DFT results

Crystal; Symmetry; System; Method; Remark; Highest optical phonon frequency at Γ [cm-1]
YNiAuZn; R3m; +2.25% biaxial strain in the (0001) plane, other dimensions held; HSE06; without LO-TO splitting; 176
Sn2Ge2S3Se; Cm; -1% biaxial strain in the (001) plane; PET-OMat-S (machine-learned potential); without LO-TO splitting; 233
HfZrZnIn; P4mm; at the lattice parameters of HfTiZnIn; PBEsol; without LO-TO splitting; 229
AgBS2; C2/c; -; rVV10; without LO-TO splitting; 770
Pb3CdTe4; Pmmm; -; PET-OMAD-S (machine-learned potential); without LO-TO splitting; 113
Li2YAlO4; I-42m; -; PBEsol; without LO-TO splitting; 705
CaYCuZn; F-43m; -; PET-OMat-S (machine-learned potential); without LO-TO splitting; 196
BaFCl; P4/nmm; at the lattice parameters of EuFCl; HSE06; without LO-TO splitting; 335
AgCuGa2Se4; I-42m; on the lattice of AgCuAl2Se4; vdW-DF-cx; without LO-TO splitting; 269
gamma′-TiNi3; -; -; PBEsol; without LO-TO splitting; 279
In2B2AsP3; Pm; -; r2SCAN; without LO-TO splitting; 693
vanadium(V) fluoride; Cc; at 1 gigapascals; MACE-MPA-0+D3(BJ) (machine-learned potential); "doubtful: it relaxed to a cell whose proportions differ from the given one's by over 8%; without LO-TO splitting"; 788